First-principles data

Q: What does PBEsol on HSE06 geometries give for the N_O–Si_Hf complex in hafnium oxide HfO2 in Pca21 (charge 0, spin 1/2, on the O site with 3 Hf at a mean 2.10 Å, about C1 symmetry, nucleus: Hf with 6 O at 2.10 to 2.22 Å and 1 N at 2.24 Å, 2.24 Å from the atom with the most spin) (remark: this charge is never the stable one; the electron may be partly the host's own; the isotropic part lacks core polarization)?
A: The isotropic ¹⁷⁷Hf hyperfine coupling a is -16.9 MHz and the axial ¹⁷⁷Hf hyperfine coupling b (A∥ = a + 2b) is -0.47 MHz.